Simulation summary

| crystal | case | theory | remark | segregation energy from the ninth atomic layer to the sixth atomic layer (negative if favourable) [eV] | segregation energy from the ninth atomic layer to the top atomic layer, with that site's Br gone to the gas as ½ Br2 (negative if favourable) [eV] |
|---|---|---|---|---|---|
| Br-covered Si(001)-2×1 | neutral Ga atom on Si's site, 2.36 nm² cell | HSE06-D3(BJ)//r2SCAN+rVV10 | r2SCAN+rVV10 missed its lab check; its electronic state is in doubt | -0.02 | 0.96 |
| Si(001) surface with a 2×1 surface unit cell and Br termination | neutral Sb atom on Si's site, surface supercell of 2.36 nm² | RPBE//r2SCAN+rVV10 | r2SCAN+rVV10 missed its lab check | 0.00 | -0.46 |